Simulation summary

BAs (#216), P_B at the As core of the 30° Shockley partial dislocation, Burgers vector 1/6⟨112⟩, line along ⟨110⟩, glide plane (111), core structure: glide set, with its core atoms paired along the line, one defect per 13.5 Å of line; r2SCAN; shortest interatomic distance from P in the bulk crystal (charge state +2) 2.29 angstrom; Löwdin atomic charge on P in the bulk (q = +2) 0.20 e